DFT results

Calculations on a sheet of Ga2SSe with r²SCAN yield an in-plane ⟨Y_2D⟩ of 82.70 N/m.